Computed values

* Ag<sub>2</sub>CaSnTe<sub>4</sub> [I-42m, tetragonal]: r2SCAN0 theoretical band gap 2.16 eV
* Al<sub>7</sub>Ru [Pmmm, orthorhombic]: DFT (LDA) theoretical band gap 0.00 eV
* ordered PbS<sub>0.6</sub>Se<sub>0.4</sub> [R-3m, rhombohedral], [0001] axis strained uniaxially by -4.5%: DFT-PBEsol (remark: without LO-TO splitting) highest zone-center phonon 226 cm-1
* HfSi<sub>6</sub>V<sub>2</sub> [C222, orthorhombic]: HISS volume 13.4 Å³/atom
* ordered Mg<sub>1.5</sub>Zn<sub>0.5</sub>Ag [P4/mmm, tetragonal]: DFT-HSE06 volume 18.3 Å³/atom
* Cu<sub>2</sub>HfSi<sub>2</sub> [I4/mmm, tetragonal]: DFT-r2SCAN resistivity at 300 K 26.5 μΩ cm
* mercuric cyanamide [I-42d, tetragonal]: DFT-PBEsol electron effective mass 0.63 m_e
* Al<sub>2</sub>InMg<sub>3</sub>Y<sub>6</sub> [Immm, orthorhombic], [010]–[001] shear strain: +3%: PET-OMAD-S (machine-learned potential) (remark: without LO-TO splitting) highest zone-center phonon 247 cm-1
* AlHfSi [P-62m, hexagonal]: optB88-vdW theoretical band gap 0.00 eV
* HfTiMoCu [F-43m]: MS1 theoretical band gap 0.00 eV
* c-boron nitride, [110]–[001] shear strain: +3%: DFT-PBEsol lowest optical phonon at the zone centre (negative if imaginary) 1006 cm⁻¹
* Al<sub>2</sub>Cu<sub>2</sub>Rh [P3m1, trigonal]: DFT-HSE06 formation energy -0.44 eV/atom
* calcium metatantalate [P4/mmm, tetragonal]: r2SCAN+rVV10 (remark: doubtful) hole mass (harmonic mean over directions) 1.480 m_e
* KNa<sub>2</sub>P [Immm, orthorhombic]: DFT-PBEsol theoretical band gap 0.98 eV
* ClIO<sub>2</sub>Tl<sub>2</sub> [Pmm2, orthorhombic]: rVV10 formation energy -0.75 eV/atom
* Y4Si3Ge5 [C2]: DFT-HSE06 volume 20.7 Å³/atom
* Sc2InAl2GaN6 [Pm]: DFT-HSE06 volume 10.2 Å³/atom
* AsBaFe<sub>2</sub>P [I4mm, tetragonal], uniaxial ε_[100] = +1.5%, ε<sub>⊥</sub> = 0: WC density of states within about 0.2 eV of the Fermi level 0.583 states/eV per atom
* Hf<sub>3</sub>W<sub>2</sub> [R-3m, rhombohedral]: DFT-PBEsol volume 18.8 Å³/atom
* ordered In0.5Ga0.25Al0.25Sb0.75P0.25 [Cm]: vdW-DF formation energy -0.21 eV/atom
* rock-salt TaC [Fm-3m], -1.5% biaxial strain in the (110) plane, other dimensions held: DFT-HSE06 lowest optical phonon at the zone centre (negative if imaginary) 589.4 cm⁻¹
* Mg<sub>3</sub>STe<sub>2</sub> [Cc, monoclinic]: DFT-r2SCAN shortest distance from Mg to its first shell of neighbours 2.475 Å, longest distance from Mg to its first shell of neighbours 2.810 Å
* BaGa<sub>2</sub>MgZn [I-4m2, tetragonal], [110] axis strained uniaxially by +2%: DFT-PBEsol (remark: without LO-TO splitting) highest zone-center phonon 233 cm-1
* GeO<sub>8</sub>Sc<sub>4</sub> [C2/m, monoclinic]: rigid-ion Morse (force field) shear modulus (Hill average) 57.75 GPa, Young's modulus (Hill average) 151.3 GPa, highest zone-centre vibration of the computed cell 888.1 cm⁻¹, Poisson's ratio (Hill average) 0.310, longitudinal speed of sound in a polycrystal 7.483 km/s, transverse speed of sound in a polycrystal 3.925 km/s
* GePd<sub>3</sub>PtSi<sub>3</sub> [P4mm, tetragonal]: DFT-HSE06 density of states within about 0.2 eV of the Fermi level 0.294 states/eV per atom
* Co<sub>4</sub>ScZn [F-43m, cubic]: DFT-PBEsol bulk modulus 162 GPa
* BaO<sub>6</sub>SSe [R3, rhombohedral]: rVV10 volume 22.0 Å³/atom
* Ca<sub>3</sub>Ga<sub>2</sub>O<sub>6</sub> [I4/mmm, tetragonal], at a pressure of 6 GPa: DFT-PBEsol lowest optical phonon at the zone centre (negative if imaginary) 89.47 cm⁻¹, mean electronic relative permittivity 4.069, long-wavelength refractive index (mean over directions) 2.017, birefringence (extraordinary less ordinary index) -0.043
* AuHLaSb [P3m1, trigonal]: DFT-HSE06 theoretical band gap 0.53 eV
* ordered ZnSe<sub>0.6</sub>Te<sub>0.4</sub> [Imm2, orthorhombic]: DFT-HSE06 volume 25.4 Å³/atom
* thallium aluminum molybdate [P-3m1, trigonal]: DFT (LDA) mean electronic relative permittivity 3.439, long-wavelength refractive index (mean over directions) 1.854, birefringence (extraordinary less ordinary index) -0.061
* GaHf<sub>4</sub>Pd [I422, tetragonal]: DFT-PBEsol elastic constant C33 174.4 GPa, elastic constant C44 45.10 GPa, Drude plasma energy (mean over directions) 2.835 eV, Drude plasma energy (in the basal plane) 2.047 eV, Drude plasma energy (along c) 3.967 eV, resistivity times mean free path, ρλ (mean over directions) 16.97 10⁻¹⁶ Ω m²